crystal & space group & theory & energy of mixing from VB2 and WB2 in the P6/mmm structure [meV/atom] \\
\hline
VWB4 & Pmmm & MACE-MPA-0 (machine-learned potential) & -24.86 \\